DFT results

crystal; space group; case; theory; result
BN; P-6m2; sheared by +2.25% between the [1-100] and [0001] axes; rev-vdW-DF2; "mean distance to the closest neighbouring atom 1.450 Å; min. B–1NN distance 1.450 Å; longest B bond length in the first coordination shell 1.450 Å"
PtSi; P213; cell parameters taken from CoSi; DFT-PBEsol; "mean distance to the closest neighbouring atom 2.256 Å; ⟨d⟩ from the Pt site to its 13 NNs 2.530 Å"
TaNbC2; Pmc21; on the lattice of TaNbN2; DFT-PBE; "mean distance to the closest neighbouring atom 2.036 Å; ⟨d⟩ from the C site to its 4 NNs 2.041 Å"
BiSb3Se3Te3; -; free-standing 2D crystal, +2.4% in-plane biaxial strain; DFT-PBEsol; "mean distance to the closest neighbouring atom 2.905 Å; vertical height h between the lowest and highest atoms 6.940 Å; min. Bi–1NN distance 2.901 Å; longest Bi bond length in the first coordination shell 3.110 Å"
NbS4Sn; P-3m1; cell parameters taken from TiSnS4; PBE+D3(BJ); "mean distance to the closest neighbouring atom 2.528 Å; ⟨d⟩ from the Nb site to its 6 NNs 2.508 Å"
Pb2SSe; P4/mmm; +2.4% biaxial strain parallel to (110), zero out-of-plane strain; DFT (LDA); "mean distance to the closest neighbouring atom 2.972 Å; min. Se–1NN distance 2.972 Å; longest Se bond length in the first coordination shell 3.043 Å"
Al6NbTa; C2/m; +3.6% biaxial strain parallel to (001), zero out-of-plane strain; DFT-PBEsol; "mean distance to the closest neighbouring atom 2.758 Å; min. Al–1NN distance 2.753 Å; longest Al bond length in the first coordination shell 2.966 Å"
AsBaNi2Sb; I4mm; ε = +4.5% along [001], all other strain components zero; DFT-PBEsol; "mean distance to the closest neighbouring atom 2.612 Å; min. Ni–1NN distance 2.349 Å; longest Ni bond length in the first coordination shell 2.509 Å"
O6Si2Ti; C222; -2.25% biaxial strain parallel to (100), zero out-of-plane strain; DFT-PBEsol; "mean distance to the closest neighbouring atom 1.635 Å; min. O–1NN distance 1.613 Å; longest O bond length in the first coordination shell 1.784 Å"
C6Nb5; P63/mcm; cell parameters taken from Nb5N6; DFT (LDA); "mean distance to the closest neighbouring atom 2.135 Å; ⟨d⟩ from the C site to its 5 NNs 2.144 Å"
FeNiO4; -; free-standing 2D crystal; DFT-PBEsol; "mean distance to the closest neighbouring atom 1.864 Å; vertical height h between the lowest and highest atoms 1.916 Å; cell length a 2.790 Å; cell length b 4.862 Å; ⟨d⟩ from the Ni site to its 6 NNs 1.873 Å"
S4Se2Sn3; -; free-standing 2D crystal; DFT-PBEsol; "mean distance to the closest neighbouring atom 2.600 Å; vertical height h between the lowest and highest atoms 3.109 Å; cell length a 3.699 Å; cell length b 19.20 Å; ⟨d⟩ from the Sn site to its 6 NNs 2.617 Å"
NbSSe; -; free-standing 2D crystal, cell parameters taken from MoSSe; DFT-PBEsol; "mean distance to the closest neighbouring atom 2.469 Å; vertical height h between the lowest and highest atoms 3.338 Å; ⟨d⟩ from the Nb site to its 6 NNs 2.492 Å"
Ge5Si3Sn2; I-4m2; +2.4% biaxial strain parallel to (001), zero out-of-plane strain; DFT-PBEsol; "mean distance to the closest neighbouring atom 2.504 Å; min. Si–1NN distance 2.470 Å; longest Si bond length in the first coordination shell 2.479 Å"
FeRuV2; P4/mmm; +1.6% biaxial strain parallel to (100), zero out-of-plane strain; DFT-PBEsol; "mean distance to the closest neighbouring atom 2.526 Å; min. Fe–1NN distance 2.502 Å; longest Fe bond length in the first coordination shell 2.502 Å"
GeNiPdSi; Pm; ε = -3% along [100], all other strain components zero; DFT (r2SCAN); "mean distance to the closest neighbouring atom 2.346 Å; min. Pd–1NN distance 2.363 Å; longest Pd bond length in the first coordination shell 2.952 Å"
AsMn2PSe6; -; free-standing 2D crystal, cell parameters taken from Mn2AsPS6; DFT-PBEsol; "mean distance to the closest neighbouring atom 2.376 Å; vertical height h between the lowest and highest atoms 4.133 Å; average distance from the Se site to the atoms in its nearest-neighbour shell 2.403 Å"
Ni3PtSi4; Pm; ε = +2.4% along [001], all other strain components zero; DFT (r2SCAN); "mean distance to the closest neighbouring atom 2.316 Å; min. Si–1NN distance 2.255 Å; longest Si bond length in the first coordination shell 2.772 Å"
HfS6Sn2; -; free-standing 2D crystal; DFT-PBE; "mean distance to the closest neighbouring atom 2.578 Å; vertical height h between the lowest and highest atoms 2.957 Å; cell length a 3.682 Å; cell length b 19.28 Å; ⟨d⟩ from the Hf site to its 6 NNs 2.578 Å"
FeNi3; Pmmn; +3% biaxial strain parallel to (001), zero out-of-plane strain; DFT-PBE; "mean distance to the closest neighbouring atom 2.523 Å; min. Ni–1NN distance 2.522 Å; longest Ni bond length in the first coordination shell 2.612 Å"
CGeSn2; I212121; +3.6% biaxial strain parallel to (001), zero out-of-plane strain; DFT-PBEsol; "mean distance to the closest neighbouring atom 2.303 Å; min. Sn–1NN distance 2.279 Å; longest Sn bond length in the first coordination shell 2.829 Å"
Ge3O8Si; Cmmm; cell parameters taken from Sn3SiO8; DFT-PBE; "mean distance to the closest neighbouring atom 1.963 Å; ⟨d⟩ from the Ge site to its 6 NNs 2.044 Å"
NiRu4Si10; I4/m; cell parameters taken from Co4NiSi10; DFT-PBEsol; "mean distance to the closest neighbouring atom 2.284 Å; ⟨d⟩ from the Ru site to its 8 NNs 2.336 Å"
GeNi2O4; I-42m; on the lattice of GeCu2O4; DFT-PBE; "mean distance to the closest neighbouring atom 1.856 Å; ⟨d⟩ from the Ni site to its 4 NNs 1.964 Å"
B2N3Sc; Cm; cell parameters taken from AlB2N3; PBE+D3(BJ); "mean distance to the closest neighbouring atom 1.581 Å; ⟨d⟩ from the Sc site to its 3 NNs 2.025 Å"
Na2CdSnSe4; C2/m; -2.25% biaxial strain in the (010) plane, other dimensions held; DFT-PBEsol; "mean distance to the closest neighbouring atom 2.745 Å; min. Se–1NN distance 2.642 Å; longest Se bond length in the first coordination shell 2.984 Å"
Hg4Se3Te; P3m1; on the lattice of Cd4Se3Te; DFT-PBEsol; "mean distance to the closest neighbouring atom 2.654 Å; ⟨d⟩ from the Hg site to its 4 NNs 2.675 Å"
Mn3NPt; R-3m; +3% biaxial strain parallel to (10-10), zero out-of-plane strain; DFT-PBEsol; "mean distance to the closest neighbouring atom 2.091 Å; min. Pt–1NN distance 2.716 Å; longest Pt bond length in the first coordination shell 2.777 Å"
Mo2NbS5Se3W; -; free-standing 2D crystal, +1% in-plane biaxial strain; DFT-PBE; "mean distance to the closest neighbouring atom 2.458 Å; vertical height h between the lowest and highest atoms 3.450 Å; min. Mo–1NN distance 2.423 Å; longest Mo bond length in the first coordination shell 2.569 Å"
L21 AlCo2Fe; -; ε = +1.5% along [001], all other strain components zero; DFT-PBE; "mean distance to the closest neighbouring atom 2.485 Å; min. Co–1NN distance 2.485 Å; longest Co bond length in the first coordination shell 2.485 Å"
SiZr; Cmmm; cell parameters taken from TiSi; DFT-PBEsol; "mean distance to the closest neighbouring atom 2.617 Å; ⟨d⟩ from the Zr site to its 12 NNs 2.720 Å"
beta-AlGaO3; -; +1.5% biaxial strain parallel to (001), zero out-of-plane strain; DFT-PBEsol; "mean distance to the closest neighbouring atom 1.821 Å; min. Ga–1NN distance 1.950 Å; longest Ga bond length in the first coordination shell 2.093 Å"